DFT results

| Crystal | Case | Functional | Surface energy [J/m²] |
|---|---|---|---|
| stannite-type copper manganese tin selenide | (001) facet, terminated by half a layer of Cu over 2 Se, pattern: 1 of 2 that end so | DFT-r2SCAN | 0.29 |